Computed values

With DFT-HSE06, we obtain for a Mo-on-Ta substitution (Mo(Ta)) in wolframite-type scandium orthotantalate (1 in 4) a calculated largest spacing between adjacent energy levels near the Fermi level of 2.239 eV, a calculated energy gap between occupied and unoccupied states of 1.891 eV, a total spin magnetic moment of the cell of 1 μB and a maximum atom-resolved spin moment of 0.826 μB.
Calculations on a neutral La vacancy in LaAl2Si2 (I4/mmm) (45-atom cell, from the pure elements) with WC (remark: doubtful: it includes the strain energy of another functional's geometry) yield a formation energy E_f of 3.18 eV.
Calculations on orthorhombic ZnSnSiO₅ (Amm2, orthorhombic) with DFT-PBEsol yield an a of 9.935 Å, a lattice parameter b of 3.699 Å and a c lattice constant of 9.785 Å.
With rVV10, we obtain for a 2D sheet of CdCl2-type nickel(IV) oxide (1 layer) an energy of cleavage of 0.41 J/m^2.
With DFT-PBEsol, we obtain for the (11-20) facet of hexagonal LaHfGe₃ (P6₃/mmc, hexagonal) (9.6 Å film) a mean density of states in a window of roughly ±0.2 eV centred on E_F of 0.405 states/eV per atom.
Calculations on orthorhombic Sc₃NiZn₂ (Cmmm, orthorhombic) with DFT-PBEsol yield a cell volume per atom of 17.0 Å³/atom.
Calculations on trigonal MnHfSb₂ (P-3m1, trigonal) with HSE12 yield a magnetic moment of 1.08 μB per atom.
Calculations on a neutral Ta vacancy (V(Ta)) in orthorhombic HfTa₂C₂ (Immm, orthorhombic) (35-atom cell) with DFT-r2SCAN yield an avg. 1NN radial relaxation around the defect (+ outward, − inward) of 0.058 Å and a greatest distance moved by any host atom of 0.101 Å.
Calculations on rhombohedral Nb₃W (R-3m, rhombohedral) with DFT-HSE06 yield a mean density of states in a window of roughly ±0.4 eV centred on E_F of 0.941 states/eV per atom.
With WC, we obtain for the (100) facet of tetragonal Pd₂AuIn₂ (P4/mbm, tetragonal) (11.1 Å film) (remark: doubtful: it includes the strain energy of another functional's geometry) a surface energy σ of 1.50 J/m^2.
Calculations on the (110) facet of tetragonal MgHf₂In₃ (P4/mmm, tetragonal) (4.4 Å film) with DFT-PBEsol yield a surface energy σ of 1.21 J/m^2.
Calculations on Y3In2N5 (Immm) with rev-vdW-DF2 (remark: doubtful: it includes the strain energy of another functional's geometry) yield an enthalpy of formation of -1.07 eV/atom.
With DFT-HSE06, we obtain for monoclinic CaPdSi (P2₁/c, monoclinic) a mean density of states in a window of roughly ±0.4 eV centred on E_F of 0.296 states/eV per atom.
Calculations on monoclinic BiMnSe₃ (P2₁/m, monoclinic) with HISS yield a maximum atom-resolved spin moment of 4.066 μB.
With DFT-r2SCAN, we obtain for hexagonal TaMnGe (P-62m, hexagonal) a mean density of states in a window of roughly ±0.4 eV centred on E_F of 0.702 states/eV per atom, a spin polarization around the Fermi energy of -24.08 % and a maximum atom-resolved spin moment of 3.021 μB.
Calculations on Sn substituting for Pb in Cs2PbCrCl6 (I4/m) (1 in 4) with DFT-HSE06 yield a mean density of states in a window of roughly ±0.4 eV centred on E_F of 0.004 states/eV per atom, a total spin magnetic moment of the cell of 16 μB and a maximum atom-resolved spin moment of 3.572 μB.
With DFT-HSE06, we obtain for a Ni-on-Zr substitution (Ni(Zr)) in monoclinic ZrS₃ (zirconium trisulphide) (P2₁/m, monoclinic) (1 in 8) a calculated energy gap between occupied and unoccupied states of 0.929 eV.
Calculations on monoclinic Nb₁₀C₇ (C2/m, monoclinic) with DFT-PBEsol yield an enthalpy of formation of -0.62 eV/atom.
Calculations on the (110) facet of orthorhombic RbKAuAs (Ama2, orthorhombic) (4.9 Å film) with DFT-PBEsol yield a surface energy σ of 0.42 J/m^2.
With DFT-HSE06, we obtain for a Sb-on-Bi substitution (Sb(Bi)) (site 2 of 2) in rhombohedral SrBi₂ZrO₆ (R3, rhombohedral) (1 in 8) (remark: doubtful: the result may have an error that comes from the set-up or the analysis) a mean dopant-site bond length (CN = 6) of 2.509 Å.
With MACE-MPA-0 (machine-learned potential), we obtain for a neutral N vacancy in Zr3N2 (R-3c) (30-atom cell, Zr-rich) a formation energy E_f of -0.06 eV.
Calculations on a neutral Si vacancy (V(Si)) (site 7 of 14) in rhombohedral SnGeSi₁₄ (R3m, rhombohedral) (48-atom cell, from the pure elements) with r²SCAN+rVV10 (remark: doubtful) yield a formation energy E_f of 3.75 eV.
With SOGGA, we obtain for Rh substituting for Pd in L12 Pd3Sn (Pm-3m) (1 in 24) (remark: doubtful: it includes the strain energy of another functional's geometry) a substitution energy E_sub of 0.58 eV.
Calculations on F substituting for O (6-fold site) in Ca6TaO8 (I4/mmm) (1 in 16) with SevenNet-0 (machine-learned potential) yield a substitution energy E_sub of 1.34 eV.
With DFT-HSE06, we obtain for orthorhombic SnPbGe₄Si₁₀ (Amm2, orthorhombic) an onset energy of strong light absorption (abs. coeff. 10/μm) of 2.461 eV, a reflectance at 589 nm of 37.58 %, a 589 nm refractive index of 4.165, an extinction coefficient at 589 nm of 0.100, a 193 nm refractive index of 1.209 and an extinction coefficient at 193 nm of 2.838.
Calculations on a Br-on-Cl substitution (Br(Cl)) in cubic Tl₂ReCl₆ (Fm-3m, cubic) (1 in 24) with DFT-HSE06 (remark: not the ground state) yield a calculated largest spacing between adjacent energy levels near the Fermi level of 2.654 eV, a calculated energy gap between occupied and unoccupied states of 2.654 eV, a total spin magnetic moment of the cell of 12 μB and a maximum atom-resolved spin moment of 2.101 μB.
With WC, we obtain for the (100) surface of Mn3Ga2Al (Cmmm) (7.6 Å film) (remark: doubtful) a mean density of states in a window of roughly ±0.2 eV centred on E_F of 0.831 states/eV per atom and a spin polarization around the Fermi energy of -10.60 %.
Calculations on trigonal Pd₇Cu₄Ga (P-3m1, trigonal) with DFT-PBEsol yield a cell volume per atom of 13.5 Å³/atom.
With DFT-PBEsol, we obtain for orthorhombic KGaH₂ (Cmcm, orthorhombic) an incompressibility of 21 GPa.
With DFT-PBEsol, we obtain for a Zn-on-Pt substitution (Zn(Pt)) in L12 Pt₃Ag (1 in 24) a mean density of states in a window of roughly ±0.4 eV centred on E_F of 0.861 states/eV per atom.
Calculations on the (110) facet of tetragonal V₅Cr₃ (P4/mmm, tetragonal) (6.1 Å film) with DFT-PBEsol yield a mean density of states in a window of roughly ±0.2 eV centred on E_F of 1.281 states/eV per atom.
Calculations on an Ag-on-Pd substitution (Ag(Pd)) (next to 4 Al and 8 Pd) in tetragonal TaPd₆Al (P4/mmm, tetragonal) (1 in 24) with r²SCAN+SOC yield a mean density of states in a window of roughly ±0.4 eV centred on E_F of 0.332 states/eV per atom.